Computed values

Q: What does r²SCAN give for CSi7 (Pmm2)?
A: The cell parameter a is 3.633 angstrom, the length of lattice vector b is 7.358 angstrom and the lattice parameter c is 5.175 angstrom.

Task: estimate the RPBE result for a neutral Se vacancy (4-fold site) in Bi2Se3O10 (C2/c) (30-atom cell, from the pure elements).
Answer: E_f 2.70 eV

Task: estimate the LDA result for the (1 0 0) surface of monoclinic Pd2Ni5 (C2/m) (4.2 Å thick film).
Answer: work function 5.18 eV

Q: What does r²SCAN give for a film, in (110) orientation, of NaYAgIn (~8 Å thick, outermost In replaced by Cd)?
A: The work function is 3.23 eV.

Q: What does PBE give for monoclinic Ta5NbN3 (Cm)?
A: The cell parameter a is 5.309 angstrom, the length of lattice vector b is 9.217 angstrom and the lattice parameter c is 4.964 angstrom.

Q: What does PBE give for monoclinic SnGeO4 (C2)?
A: The average distance d_avg from Ge to the 4 nearest atoms is 1.772 angstrom.

Q: What does r²SCAN give for the (1 1 0) surface of rock-salt BaSe (11.6 Å thick film)?
A: The electron affinity (EA) is 2.03 eV.
In the lab, BaSe (cubic, Fm-3m) shows an electron affinity of 0.95 eV (298 K).

Q: What does PBE give for S_Mo× (site 1 of 2) in trigonal TiMo2PtS8 (P3m1) (36-atom supercell)?
A: The electronic DOS in a window of about ±0.4 eV centered on the Fermi energy is 0.407 states/eV per atom.

Q: What does PBEsol give for Fe_Cr in hexagonal NbMo2CrN4 (P-6m2) (1 out of 4) (remark: doubtful)?
A: The near-EF spin polarization is 11.58 %.

Q: What does PBE give for rhombohedral Al5Ga3B2As10 (R3m) (remark: doubtful: the k-mesh, or the interpolation on it, may be too coarse)?
A: The cell parameter a is 3.996 angstrom and the lattice parameter c is 95.42 angstrom.

Q: What does PBE+D4 give for La4Sb3 (I-43d) (remark: doubtful)?
A: The electronic DOS in a window of about ±0.4 eV centered on the Fermi energy is 0.883 states/eV per atom.

Task: estimate the PBE result for orthorhombic Rb2CdICl3 (Immm).
Answer: V/N 38.5 A^3/atom